Relaxed structures from a DFT study of these cases:
- bis(ethylcyclopentadienyl)ruthenium adsorbed on a full inhibitor layer of (dimethylamino)trimethylsilane (bound by SiMe3(NMe2) + H* → SiC3H9* + C2H7N; 2.3 per nm²) on hydroxylated rutile SnO2(110), with 4.7 terminal OH and 4.7 bridging OH per nm²
- the reaction O-[C3H9Si]* + Ru(EtCp)2 → O-Ru(EtCp)* + [C3H9Si]EtCp (Ru(EtCp)2 = bis(ethylcyclopentadienyl)ruthenium) at a full inhibitor layer of (dimethylamino)trimethylsilane (bound by SiMe3(NMe2) + H* → SiC3H9* + C2H7N; 2.3 per nm²) on hydroxylated rutile SnO2(110), with 4.7 terminal OH and 4.7 bridging OH per nm²
- the reaction O-H* + Ru(EtCp)2 → O-Ru(EtCp)* + EtCpH (Ru(EtCp)2 = bis(ethylcyclopentadienyl)ruthenium) at a full inhibitor layer of (dimethylamino)trimethylsilane (bound by SiMe3(NMe2) + H* → SiC3H9* + C2H7N; 2.3 per nm²) on hydroxylated rutile SnO2(110), with 4.7 terminal OH and 4.7 bridging OH per nm²
- bis(ethylcyclopentadienyl)ruthenium adsorbed on a full inhibitor layer of (dimethylamino)trimethylsilane (bound by SiMe3(NMe2) + H* → SiC3H9* + C2H7N; 2.3 per nm²), less one molecule per cell, on hydroxylated rutile SnO2(110), with 4.7 terminal OH and 4.7 bridging OH per nm²
- the reaction O-H* + Ru(EtCp)2 → O-Ru(EtCp)* + EtCpH (Ru(EtCp)2 = bis(ethylcyclopentadienyl)ruthenium) at a full inhibitor layer of (dimethylamino)trimethylsilane (bound by SiMe3(NMe2) + H* → SiC3H9* + C2H7N; 2.3 per nm²), less one molecule per cell, on hydroxylated rutile SnO2(110), with 4.7 terminal OH and 4.7 bridging OH per nm²
- the reaction O-[C3H9Si]* + Ru(EtCp)2 → O-Ru(EtCp)* + [C3H9Si]EtCp (Ru(EtCp)2 = bis(ethylcyclopentadienyl)ruthenium) at a full inhibitor layer of (dimethylamino)trimethylsilane (bound by SiMe3(NMe2) + H* → SiC3H9* + C2H7N; 2.3 per nm²), less one molecule per cell, on hydroxylated rutile SnO2(110), with 4.7 terminal OH and 4.7 bridging OH per nm²

They can include metastable forms and reference structures, such as a clean host or a free molecule. Learned potentials proposed many of the starting structures, and made any amorphous part.

A slab (C10H40O108RuSiSn48), relaxed in r2SCAN+rVV10 with the first 90 atoms held:
208
Lattice="11.7086 0 0 4.0184 10.9974 0 0 0 35" pbc="T T F"
H 0.828 0.143 6.003
H 3.453 1.976 6.006
H 6.062 3.806 6
H 8.692 5.643 6.003
H 11.317 7.475 6.007
H 13.927 9.304 6.001
O 2.922 1.295 6.444
O 5.537 3.125 6.444
O 8.164 4.962 6.444
O 10.786 6.794 6.445
O 13.402 8.622 6.445
O 4.319 10.459 6.444
H 6.565 1.755 6.693
H 9.187 3.588 6.692
H 11.807 5.422 6.694
H 2.718 7.256 6.695
H 5.341 9.089 6.694
H 7.963 10.921 6.693
O 7.095 1.01 7.107
O 9.716 2.843 7.107
O 12.337 4.676 7.109
O 3.249 6.51 7.108
O 5.871 8.343 7.108
O 8.492 10.176 7.108
O 9.669 0.12 8.24
O 12.29 1.953 8.241
O 3.202 3.786 8.242
O 5.824 5.619 8.24
O 8.445 7.452 8.241
O 11.066 9.284 8.242
Sn 2.659 1.777 8.392
Sn 5.279 3.61 8.392
Sn 7.901 5.443 8.391
Sn 10.522 7.275 8.392
Sn 13.143 9.109 8.392
Sn 4.056 10.942 8.392
Sn 8.5 1.793 8.464
Sn 11.122 3.626 8.466
Sn 2.034 5.459 8.466
Sn 4.655 7.292 8.465
Sn 7.277 9.125 8.466
Sn 9.898 10.958 8.466
O 4.719 1.633 8.638
O 7.339 3.466 8.635
O 9.961 5.299 8.638
O 12.582 7.132 8.639
O 3.494 8.965 8.635
O 6.116 10.798 8.637
O 7.262 0.776 9.745
O 9.883 2.609 9.745
O 12.504 4.442 9.746
O 3.417 6.274 9.745
O 6.038 8.107 9.745
O 8.659 9.94 9.746
O 11.658 0.071 10.449
O 2.571 1.904 10.45
O 5.192 3.738 10.449
O 7.813 5.571 10.449
O 10.434 7.403 10.45
O 13.055 9.236 10.45
Sn 1.314 0.911 11.747
O 5.114 1.058 11.712
Sn 3.936 2.744 11.747
O 7.735 2.891 11.712
Sn 6.556 4.577 11.747
O 10.356 4.724 11.713
Sn 9.178 6.41 11.747
O 12.977 6.557 11.713
Sn 11.799 8.243 11.747
O 3.89 8.39 11.713
Sn 14.42 10.076 11.748
O 6.511 10.223 11.714
Sn 7.173 0.905 11.802
Sn 9.794 2.737 11.802
Sn 12.415 4.57 11.802
Sn 3.328 6.403 11.802
Sn 5.949 8.236 11.802
Sn 8.57 10.069 11.802
O 9.226 0.759 11.857
O 11.847 2.592 11.857
O 2.76 4.425 11.857
O 5.381 6.258 11.858
O 8.002 8.091 11.858
O 10.623 9.924 11.857
O 2.657 1.782 13.054
O 5.278 3.615 13.054
O 7.899 5.448 13.054
O 10.52 7.281 13.055
O 13.141 9.114 13.055
O 4.054 10.947 13.054
O 8.519 10.143 13.835
O 7.147 0.99 13.855
O 9.744 2.805 13.866
O 12.361 4.638 13.857
O 3.281 6.473 13.858
O 5.881 8.294 13.851
Sn 5.862 0.024 15.105
Sn 11.697 0.019 15.103
O 9.643 0.167 15.085
Sn 2.61 1.846 15.101
O 12.267 1.994 15.073
Sn 5.23 3.683 15.101
O 3.176 3.823 15.079
Sn 7.853 5.515 15.104
O 5.799 5.665 15.085
Sn 10.471 7.349 15.098
O 8.414 7.496 15.054
Sn 7.229 9.165 15.105
Sn 13.093 9.183 15.1
O 11.038 9.332 15.058
O 4.671 1.692 15.205
Sn 8.475 1.853 15.188
O 7.29 3.532 15.22
Sn 11.085 3.674 15.166
O 9.91 5.365 15.222
Sn 13.705 5.507 15.152
O 12.528 7.198 15.215
Sn 4.619 7.344 15.175
O 3.443 9.031 15.217
O 6.067 10.855 15.205
O 8.603 10.018 16.383
O 7.179 0.858 16.486
O 9.837 2.686 16.5
O 12.453 4.506 16.47
O 3.368 6.339 16.459
O 5.997 8.22 16.487
O 11.64 0.137 17.187
O 2.544 1.925 17.183
O 5.163 3.761 17.182
O 7.763 5.655 17.185
O 10.358 7.498 17.174
O 12.984 9.337 17.173
O 12.923 6.627 18.24
O 7.697 2.958 18.329
O 10.312 4.788 18.329
O 3.837 8.456 18.267
Sn 8.548 10.099 18.349
O 5.029 1.069 18.405
Sn 11.768 8.284 18.442
Sn 14.387 10.128 18.444
Sn 1.281 0.971 18.481
Sn 7.12 0.97 18.539
Sn 3.893 2.794 18.458
Sn 6.52 4.624 18.453
Sn 12.372 4.65 18.515
Sn 3.274 6.478 18.495
Sn 9.149 6.456 18.461
Sn 5.896 8.303 18.55
O 6.532 10.301 18.466
Sn 9.746 2.813 18.569
O 9.199 0.803 18.737
O 11.814 2.643 18.745
O 2.741 4.474 18.661
O 5.349 6.293 18.684
O 7.992 8.157 18.737
O 10.561 9.946 18.707
O 2.679 1.769 19.8
O 5.292 3.576 19.839
O 7.913 5.428 19.833
O 10.555 7.242 19.823
O 13.166 9.078 19.813
O 4.097 10.887 19.824
H 8.442 4.687 20.239
H 11.085 6.509 20.248
H 13.7 8.322 20.204
H 4.619 10.125 20.228
H 5.801 2.821 20.252
O 6.703 1.326 20.479
O 9.453 3.287 20.523
O 12.246 5.243 20.46
O 2.971 6.937 20.454
O 5.52 8.699 20.499
H 2.414 2.284 20.617
H 2.326 6.285 20.786
H 4.871 8.047 20.805
H 7.508 1.361 21.005
H 12.157 4.504 21.075
H 9.02 0.353 21.805
H 10.728 0.725 21.894
O 2.179 3.178 21.889
Si 9.481 2.834 22.099
C 9.751 0.997 22.302
H 6.979 2.906 22.412
H 5.448 6.007 22.394
H 11.815 3.38 22.814
Ru 3.093 4.33 22.784
H 7.744 4.453 22.786
C 7.857 3.367 22.87
H 10.762 4.807 22.907
H 3.116 7.242 22.866
C 10.81 3.725 23.062
C 4.738 5.745 23.164
H 9.745 0.74 23.365
C 3.498 6.395 23.411
H 7.856 3.117 23.935
C 4.824 4.62 24.035
H 10.661 3.539 24.131
H 5.629 3.902 24.06
C 2.807 5.667 24.427
C 3.629 4.556 24.83
H 13.528 5.894 24.799
H 1.579 2.648 24.953
H 3.972 2.67 25.714
C 1.864 3.094 25.908
C 3.324 3.535 25.877
H 12.904 3.935 26.097
H 1.703 2.358 26.696
H 3.606 3.953 26.851

A slab (C10H40O108RuSiSn48), relaxed in r2SCAN+rVV10 with the first 90 atoms held:
208
Lattice="11.7086 0 0 4.0184 10.9974 0 0 0 35" pbc="T T F"
H 0.828 0.143 6.003
H 3.453 1.976 6.006
H 6.062 3.806 6
H 8.692 5.643 6.003
H 11.317 7.475 6.007
H 13.927 9.304 6.001
O 2.922 1.295 6.444
O 5.537 3.125 6.444
O 8.164 4.962 6.444
O 10.786 6.794 6.445
O 13.402 8.622 6.445
O 4.319 10.459 6.444
H 6.565 1.755 6.693
H 9.187 3.588 6.692
H 11.807 5.422 6.694
H 2.718 7.256 6.695
H 5.341 9.089 6.694
H 7.963 10.921 6.693
O 7.095 1.01 7.107
O 9.716 2.843 7.107
O 12.337 4.676 7.109
O 3.249 6.51 7.108
O 5.871 8.343 7.108
O 8.492 10.176 7.108
O 9.669 0.12 8.24
O 12.29 1.953 8.241
O 3.202 3.786 8.242
O 5.824 5.619 8.24
O 8.445 7.452 8.241
O 11.066 9.284 8.242
Sn 2.659 1.777 8.392
Sn 5.279 3.61 8.392
Sn 7.901 5.443 8.391
Sn 10.522 7.275 8.392
Sn 13.143 9.109 8.392
Sn 4.056 10.942 8.392
Sn 8.5 1.793 8.464
Sn 11.122 3.626 8.466
Sn 2.034 5.459 8.466
Sn 4.655 7.292 8.465
Sn 7.277 9.125 8.466
Sn 9.898 10.958 8.466
O 4.719 1.633 8.638
O 7.339 3.466 8.635
O 9.961 5.299 8.638
O 12.582 7.132 8.639
O 3.494 8.965 8.635
O 6.116 10.798 8.637
O 7.262 0.776 9.745
O 9.883 2.609 9.745
O 12.504 4.442 9.746
O 3.417 6.274 9.745
O 6.038 8.107 9.745
O 8.659 9.94 9.746
O 11.658 0.071 10.449
O 2.571 1.904 10.45
O 5.192 3.738 10.449
O 7.813 5.571 10.449
O 10.434 7.403 10.45
O 13.055 9.236 10.45
Sn 1.314 0.911 11.747
O 5.114 1.058 11.712
Sn 3.936 2.744 11.747
O 7.735 2.891 11.712
Sn 6.556 4.577 11.747
O 10.356 4.724 11.713
Sn 9.178 6.41 11.747
O 12.977 6.557 11.713
Sn 11.799 8.243 11.747
O 3.89 8.39 11.713
Sn 14.42 10.076 11.748
O 6.511 10.223 11.714
Sn 7.173 0.905 11.802
Sn 9.794 2.737 11.802
Sn 12.415 4.57 11.802
Sn 3.328 6.403 11.802
Sn 5.949 8.236 11.802
Sn 8.57 10.069 11.802
O 9.226 0.759 11.857
O 11.847 2.592 11.857
O 2.76 4.425 11.857
O 5.381 6.258 11.858
O 8.002 8.091 11.858
O 10.623 9.924 11.857
O 2.657 1.782 13.054
O 5.278 3.615 13.054
O 7.899 5.448 13.054
O 10.52 7.281 13.055
O 13.141 9.114 13.055
O 4.054 10.947 13.054
O 8.518 10.144 13.836
O 7.146 0.99 13.855
O 9.744 2.805 13.867
O 12.361 4.638 13.858
O 3.281 6.473 13.859
O 5.881 8.294 13.852
Sn 5.861 0.024 15.106
Sn 11.697 0.02 15.103
O 9.642 0.167 15.087
Sn 2.609 1.846 15.101
O 12.266 1.995 15.075
Sn 5.229 3.684 15.1
O 3.176 3.824 15.081
Sn 7.853 5.515 15.103
O 5.798 5.665 15.087
Sn 10.47 7.349 15.098
O 8.414 7.496 15.056
Sn 7.228 9.166 15.106
Sn 13.093 9.183 15.1
O 11.038 9.333 15.06
O 4.67 1.693 15.208
Sn 8.474 1.853 15.188
O 7.289 3.533 15.223
Sn 11.085 3.674 15.165
O 9.909 5.365 15.224
Sn 13.705 5.508 15.151
O 12.527 7.198 15.218
Sn 4.618 7.345 15.176
O 3.442 9.032 15.22
O 6.066 10.856 15.208
O 8.602 10.019 16.385
O 7.179 0.86 16.488
O 9.837 2.686 16.501
O 12.452 4.507 16.47
O 3.366 6.341 16.461
O 5.995 8.221 16.49
O 11.639 0.138 17.189
O 2.543 1.925 17.184
O 5.163 3.763 17.182
O 7.763 5.656 17.186
O 10.357 7.499 17.175
O 12.984 9.337 17.175
O 12.922 6.628 18.248
O 7.698 2.96 18.33
O 10.31 4.788 18.332
O 3.835 8.455 18.275
O 5.028 1.07 18.408
Sn 11.767 8.286 18.442
Sn 8.547 10.1 18.352
Sn 14.386 10.129 18.445
Sn 1.279 0.972 18.482
Sn 7.119 0.972 18.539
Sn 3.893 2.795 18.457
Sn 6.52 4.626 18.451
Sn 12.371 4.65 18.513
Sn 3.274 6.478 18.498
Sn 9.148 6.458 18.461
O 6.529 10.302 18.472
Sn 9.746 2.813 18.567
Sn 5.895 8.304 18.552
O 9.199 0.804 18.739
O 2.739 4.475 18.658
O 5.348 6.293 18.689
O 7.99 8.157 18.741
O 10.562 9.947 18.71
O 11.813 2.645 18.75
O 2.676 1.774 19.805
O 5.298 3.575 19.833
O 7.912 5.428 19.835
O 10.554 7.244 19.825
O 13.164 9.081 19.817
O 4.094 10.89 19.828
H 5.808 2.82 20.245
H 8.44 4.688 20.241
H 11.087 6.509 20.242
H 13.696 8.326 20.207
H 4.617 10.128 20.23
O 6.707 1.333 20.482
O 9.457 3.279 20.528
O 12.239 5.238 20.462
O 2.965 6.921 20.461
O 5.52 8.697 20.505
H 2.425 2.284 20.627
H 2.299 6.28 20.771
H 4.869 8.046 20.808
H 7.517 1.384 20.998
H 12.078 4.502 21.064
H 9.005 0.349 21.809
H 10.716 0.705 21.908
O 2.299 3.211 21.909
Si 9.49 2.827 22.101
C 9.739 0.987 22.309
H 6.995 2.922 22.437
H 5.411 6.045 22.391
H 11.843 3.341 22.781
H 7.774 4.468 22.791
C 7.879 3.383 22.885
Ru 3.103 4.374 22.879
H 10.809 4.78 22.909
H 3.075 7.275 22.875
C 10.846 3.696 23.051
C 4.719 5.8 23.184
H 9.724 0.732 23.373
C 3.478 6.452 23.442
H 7.884 3.14 23.952
H 10.716 3.502 24.12
H 5.651 3.999 24.128
C 4.839 4.71 24.098
C 2.825 5.758 24.505
C 3.665 4.669 24.925
H 13.549 5.983 24.886
H 1.634 2.763 25.106
H 4.039 2.813 25.86
C 3.381 3.674 26.004
C 1.927 3.216 26.056
H 12.958 4.049 26.252
H 1.785 2.479 26.847
H 3.664 4.122 26.964
